Computed values

Compound	Space group	System	Method	Remark	Result
gaseous Pt(CO)3(NMe3)	-	name: tricarbonyl(trimethylamine)platinum	binary-encounter-Bethe (BEB) theory on G0W0 levels//ωB97X-D3(BJ)	not checked against measurements	total electron-impact ionization cross section at 8 eV 0.0102 Å²; total electron-impact ionization cross section at 10 eV 0.760 Å²; total electron-impact ionization cross section at 12 eV 2.05 Å²; total electron-impact ionization cross section at 15 eV 4.18 Å²; total electron-impact ionization cross section at 20 eV 9.65 Å²; total electron-impact ionization cross section at 30 eV 18.3 Å²
gas-phase ion-pair formation e⁻ + V(NMe2)3 → V(NMe2)2⁻ + NMe2⁺ (rearranged) + e⁻	-	-	ωB97M-V//ωB97X-D3(BJ)	not checked against measurements; a ground state's spin is unsure	thermochemical threshold energy at 0 K 8.48 eV
TiSi2	Fddd	free-standing 1.24 nm thick (111) film, with a the shortest axis and c the longest, 20 atomic layers, both faces Si-terminated and cut 0.28 Å above the next Si layer, with 4.4 Cl atoms/nm² adsorbed in an ordered layer on the top face, 300 K, current along [10-1]	PBEsol on rescaled r2SCAN geometries	not checked against measurements	ballistic conductance per width (Fermi level shifted by -0.2 eV) 6.11 G₀/nm; ballistic conductance per width (Fermi level shifted by -0.1 eV) 5.80 G₀/nm; ballistic conductance per width (Fermi level shifted by +0.1 eV) 5.74 G₀/nm; ballistic conductance per width (Fermi level shifted by +0.2 eV) 5.62 G₀/nm
the reaction N2H4* → NH2NH* + H* on Ru(10-15) precovered with 0.6 cymene per nm²	-	1.69 nm² cell, cymene: p-cymene	harmonic transition-state theory on r2SCAN+rVV10//rev-vdW-DF2	the same calculation in rev-vdW-DF2 missed its lab check on clean surfaces' barriers; the search may have missed a lower arrangement of the layer	log10 of the forward rate constant in s⁻¹ (200 °C) 8.1; log10 of the forward rate constant in s⁻¹ (300 °C) 9.0; log10 of the forward rate constant in s⁻¹ (400 °C) 9.6; log10 of the backward rate constant in s⁻¹ (300 °C, per site at unit coverages) 3.2
ordered Mg0.125Zn0.875Se	#216	erbium atom occupying a zinc lattice site, ordered alloy, Wyckoff position 4b coordinated by 4 Se atoms at 2.47 Å on average, in the growth limit that minimizes the defect formation energy, with Er and Zn chemical potentials of -2.82 and 0 eV referenced to the pure elements	r2SCAN with HSE06 band edges	the guest's 4f shell is frozen; not checked against measurements	formation energy with Fermi level at valence band top (charge +1) -0.41 eV; formation energy with Fermi level at valence band top (charge -1) 5.18 eV; formation energy with Fermi level in mid gap 0.84 eV
HfZrO4	Pc	Ta on Hf's site next to interstitial H, net spin 1 μB at charge +1 and 0 μB at charge 0, in a metastable form at charge +1	hybrid DFT (HSE06)	one charge is never the lowest (negative U); a lower electronic state was found; one vibration describes it poorly; such values missed their lab check	Huang Rhys factor (charge +1, from the geometry of charge 0) 30; effective phonon energy (charge +1, along the +1/0 configuration coordinate) 79 meV; Huang Rhys factor (charge 0, from the geometry of charge +1) 48; effective phonon energy (charge 0, along the +1/0 configuration coordinate) 61 meV
bixbyite In2O3	-	calcium atom occupying an indium lattice site, 6-fold O-coordinated In site, mean distance 2.18 Å, total magnetic moment 1 μB for q = 0 and 0 μB for q = -1	HISS	the same atoms are lower as another defect; the host also self-traps holes; such values missed their lab check	vertical photoionization energy (hole release from charge 0) 2.58 eV
amorphous InZnO_x (In/Zn = 5/1)	-	O atom (bonded to 4 In; to 3 In without the defect; 2.53 Å from the defect) at an O vacancy with one H 4.1 Å away (charge +1; as H on metal; the missing O was bonded to 4 In; the metals nearest to the vacant site are In at 2.2 Å, In at 2.3 Å, In at 2.5 Å, In at 2.7 Å and Zn at 2.9 Å)	DFT (r2SCAN)	such values missed their lab check; a learned potential made the glass	quadrupole coupling C_Q of ¹⁷O 3.07 MHz; field-gradient asymmetry η 0.46
bare AlN(10-10)	-	ordered monolayer of the amine C8H19N (R-NH2 → RNH2*, R = octyl), 3.24 molecules per nm², 1 per cell	BEEF-vdW on rev-vdW-DF2 geometries	this kind of calculation missed its lab check; such changes were mostly too negative; protons moved, so the layer isn't quite the equation's product	change in work function on coating (the step in the vacuum level, with no band bending) -0.23 eV
Cu	Fm-3m	cleavage through a sheet of Sn on Cu sites in the (111) plane, 6.03 Sn per nm² or 1 per 3 primitive cells of the plane, neutral cell, cut between atomic planes 2.06 Å apart, with Sn on the relaxed surface after cleaving	DFT (r2SCAN)	-	Bader charge of Sn 0.28 e; shortest Sn-Cu distance 2.613 Å; height of Sn above the outermost host atom 0.67 Å
the reaction CH3NH2* → CH2NH2* + H* on Si/Ti-terminated Ti5Si3(0001)	-	-	harmonic transition-state theory on optB88-vdW//rev-vdW-DF2	the same calculation in rev-vdW-DF2 missed its lab check on barriers; the program warned about an electronic state	log10 of the forward rate constant in s⁻¹ (200 °C) 7.5; log10 of the forward rate constant in s⁻¹ (300 °C) 8.4; log10 of the forward rate constant in s⁻¹ (400 °C) 9.0; log10 of the backward rate constant in s⁻¹ (300 °C, per site at unit coverages) -6.3; log10 of the reaction probability per collision from the gas (300 °C) 0.0
amorphous InZnO_x (In/Zn = 2/1)	-	O atom (bonded to 2 In and 2 Zn; 2.81 Å from the defect) at interstitial H (charge -1; as H on metal; nearest metals In at 1.9 Å, In at 1.9 Å, In at 2.5 Å, In at 3.1 Å and In at 3.4 Å)	HSE06 on r2SCAN geometries	such values missed their lab check; a learned potential made the glass; the structure isn't a minimum in HSE06; usually not the lowest form at this charge; includes a lasting rearrangement of the glass	quadrupole coupling C_Q of ¹⁷O -2.69 MHz
Mo	Im-3m	Ti-S pair (Ti on Mo's site and S on Mo's site), 108-site supercell	RPBE on rescaled r2SCAN geometries	not checked against measurements; only an order of magnitude, with no vibrational entropy	log10 of the equilibrium pairing constant (the pairs' concentration over the product of the lone atoms', all per host atom, in dilute solution at 100 °C) 1.1; log10 of the equilibrium pairing constant (the pairs' concentration over the product of the lone atoms', all per host atom, in dilute solution at 400 °C) 0.6
AlN in the flat-layer P6_3/mmc-type hexagonal structure (planarity imposed), with Mg on 16.7% and Zr on 16.7% of cation sites	-	on a wurtzite-phase (0001) template at +2% epitaxial strain, single quasirandom Al32Mg8Zr8N48 supercell	r2SCAN+rVV10	-	mean Bader charge of Al 2.52 e; mean Bader charge of Mg 1.70 e; mean Bader charge of Zr 2.29 e; mean Bader charge of N -2.34 e
aqueous cleavage of the Si-Si bond of SiH2(NH2)-SiH3 (a cluster model of silicon-rich nitride) by F⁻	-	microsolvated by 3 extra waters, 1 mol/L etchant, associative route, not the most favorable path found	ωB97M-V/SMD//B3LYP-D4	this method missed its lab check; rough, as a constrained structure stands in for a saddle	Gibbs energy barrier at 25 °C (largest rise from the reactants or any minimum reached first) 69.8 kJ/mol
Mo/o-HfO2/Mo stack in short circuit ((001)-oriented Pca2_1 film, (110)-oriented metal)	-	10 cation planes, bcc Mo strained to fit the film, abrupt monodomain, fluorite (cubic) polarization reference, planes counted outward from the interface P points away from	r2SCAN+rVV10	not checked against measurements	out-of-plane polar cation-anion offset in cation plane 8 0.31 Å; out-of-plane polar cation-anion offset in cation plane 9 0.31 Å
gaseous InMe2(SH)	-	name: dimethyl(sulfanyl)indium	G0W0@ωB97X-D3(BJ)//ωB97X-D3(BJ)	-	binding energy of occupied level 1 (counted from the highest, with levels of like energy grouped) 9.4 eV
hydroxylated hexagonal La2O3(0001) (10.0 OH/nm²)	-	surface O atom (bonded to O and 5 La; 3.5 Å below the adsorbate-free surface's top heavy atom) beside reacted XeF2 (split into Xe (with no bond to the surface) and 2 × F (on La)), coverage 0.83 × 10¹⁴ cm⁻²	r2SCAN ΔSCF on r2SCAN+rVV10 geometries	its lab check passed, but had no case like this; one of several forms of this termination; the surface is metastable, as it has a lower form; other products may be lower; a little less sure, as it converged slowly	core-level O 1s binding energy (from the vacuum level of the adsorbate-free surface, calibrated to one measured line) 535.14 eV
monoclinic HfO2	#14	lutetium atom occupying a hafnium lattice site neighboring a lutetium atom occupying a hafnium lattice site, charge -1, spin 1/2, about C1 symmetry, nucleus: O with 2 Hf at 2.00 to 2.09 Å and 1 Lu at 2.16 Å, 2.81 Å from the atom with the most spin	hybrid DFT (HSE06)	this charge is never the stable one	principal ¹⁷O hyperfine value (smallest in size) -0.57 MHz; principal ¹⁷O hyperfine value (middle in size) -0.69 MHz; principal ¹⁷O hyperfine value (largest in size) -14.9 MHz; core-polarization part of the isotropic ¹⁷O hyperfine coupling 3.81 MHz
2×1-reconstructed clean Ge(001) surface at −3.0% biaxial in-plane strain	-	neutral Sb atom on Ge's site, 1.20 nm² simulation cell	r2SCAN+rVV10	the reference has a trapped carrier, so it depends on that one's depth	mean length of the Sb atom's bonds to the host (in the ninth atomic layer) 2.59 Å
As dangling bond (backed by two Ga and one As) with O in place of the As near the interface of Al2O3 on As-terminated GaAs(001)	-	bottom As-terminated (001) GaAs/Al2O3 interface #2, site 1.2 Å into GaAs	hybrid DFT (HSE06)	one site in one model	net spin moment (charge state -1) 1 μB; length of the O atom's shortest bond, to Ga (charge state -1) 1.827 Å; intrinsic atomic orbital (IAO) charge of the O atom (charge state -1) -0.80 e; largest Hirshfeld spin of one atom, on As (charge state -1) 0.67 μB
low-cristobalite SiO2(101) (single-silanol coverage: 4.9 nm⁻²)	-	band of the Si-O stretch of OH bonded to Hf and Si (one mode per cell) at the reacting site after the step Hf-O-H* + SiCl4 → Hf-O-SiCl3* + HCl (earlier: HfCl4 binds at O-H and loses Cl as HCl, then H2O replaces the grafted group's Cl with OH, releasing HCl (three times)), slab model with a cell area of 1.6 nm²	r2SCAN+rVV10	such values missed their lab check in r2SCAN+rVV10; the product may have lower forms	harmonic wavenumber 841 cm-1; harmonic wavenumber with D in place of H 854 cm-1
wurtzite GaN	#186	fluorine atom occupying a nitrogen lattice site neighboring an indium atom occupying a gallium lattice site, charge +2, atom: N with 3 Ga at 1.92 to 1.96 Å and 1 In at 2.07 Å, 2.1 Å from the defect	HSE06 ΔSCF on r2SCAN geometries	such values missed their lab check	core-level N 1s binding-energy shift (relative to the perfect crystal) 0.77 eV
the aqueous cleavage of the Si-Si bond of SiF3-SiF3 (a cluster model of silicon) by OH⁻	-	3 further explicit waters, etchant at 1 mol/L, associative path	ωB97M-V/SMD//B3LYP-D4	this method missed its lab check; the vibrations don't confirm a saddle	electronic energy of the third transition state relative to the separated reactants (Si-O forms) -162.5 kJ/mol